Computed values

We ran r²SCAN on Sr2Ca2IBr7 (space group Cm) (remark: doubtful: it includes the strain energy of another functional's geometry) and found that its E_mix (ref. SrCaI4 and SrCaBr4, both P2/m) is 1.725 meV per atom.

When Sr2Ca2I3Br5 (space group Cm) is calculated with LDA (remark: doubtful: it includes the strain energy of another functional's geometry), the E_mix (ref. SrCaI4 and SrCaBr4, both P2/m) is 2.590 meV per atom.